Calculated properties

- α-cristobalite SiO2(101) slab terminated by 4.9 single Si–OH groups per nm² of surface, etch step (*O)2SiF2 + H2(g) → (*O)SiHF2 + *OH (H2 breaking the Si-O back bond; once the site has reacted with 1 HF), 1.63 nm² cell: r²SCAN+rVV10 (remark: this method missed its lab check on barriers) E_act (adsorbed reactants → TS) 2.29 eV, transition state energy ETS referenced to the free reactants 2.20 eV, energy barrier for the reverse reaction 1.27 eV
- H-covered Si(001)-2×1, with its top two layers of Ge, reaction H* + H* → H2(g) (recombinative desorption; both atoms leave one Ge atom) with both atoms from the first of two neighbouring top atoms that aren't dimerised (GeH-H and GeH-H), 2.36 nm² cell: RPBE//r²SCAN+rVV10 (remark: r2SCAN+rVV10 missed its lab check on barriers) E_act 1.57 eV, activation energy of the reverse reaction starting from the adsorbed products 0.72 eV
- otherwise H-covered Ge(110), reaction Si2H6(g) → SiH3* + SiH3* (dissociative adsorption) at two bonded surface atoms (bare Ge and bare Ge), 1.36 nm² cell: RPBE//r²SCAN+rVV10 (remark: r2SCAN+rVV10 missed its lab check on barriers) barrier height referenced to the adsorbed state 0.99 eV, relative energy of the transition state (zero = separated reactants) 1.23 eV, activation energy for the back reaction 2.01 eV, overall barrier height, largest energy difference between any state and a later, higher one 1.23 eV
- Si(100)-(2×1) surface with one NH2 and one H per dimer (all NH2 on the same side of the dimer row), etch step (*Si)2(*SiH)Si(NH2) + H2O(g) + H2O(g) → (*Si)2(*SiH)Si(OH) + H2O(g) + NH3(g) (H2O replacing NH2, with a second H2O as the proton's relay), 1.18 nm² cell: rev-vdW-DF2//r²SCAN+rVV10 (remark: r2SCAN+rVV10 missed its lab check on barriers) E_act (adsorbed reactants → TS) 0.83 eV, transition state energy ETS referenced to the free reactants -0.27 eV, reverse barrier height measured from the adsorbed product state 0.75 eV
- clean (0001) facet of Ru, reaction HfCl4 → HfCl3* + Cl*, 1.01 nm² cell: rev-vdW-DF2//r²SCAN+rVV10 (remark: r2SCAN+rVV10 missed its lab check on barriers; the saddle may be that of another motion) surface reaction barrier starting from the adsorbed state 0.08 eV, ΔETS (vs. separated reactants) -2.32 eV
- bare TiN(100), reaction Ru(C6H6)(chd) → Ru(chd)* + C6H6* (Ru(C6H6)(chd) = (benzene)(1,3-cyclohexadiene)ruthenium) at a full inhibitor layer of aniline (bound by aniline → C6H6N* + ½ H2; 4.5 per nm²), less one molecule per cell,, 1.78 nm² cell: r²SCAN+rVV10 (remark: not checked against measurements; from a constrained structure, not a true saddle; its electronic state is in doubt) surface reaction barrier starting from the adsorbed state 3.21 eV
- β-Si3N4(0001) with 6.0 NH2 and 6.0 NH per nm², reaction N-H* + Ti(OiPr)4 → N-Ti(OiPr)3* + iPrOH (first ligand exchange), 1.50 nm² cell: HSE06-D3(BJ)//r²SCAN+rVV10 (remark: r2SCAN+rVV10 missed its lab check on barriers) barrier height referenced to the adsorbed state 0.78 eV, relative energy of the transition state (zero = separated reactants) -0.29 eV, activation energy of the reverse reaction starting from the adsorbed products 0.27 eV, overall kinetic barrier for reaction and desorption (largest cumulative climb between any state and a later one) 0.92 eV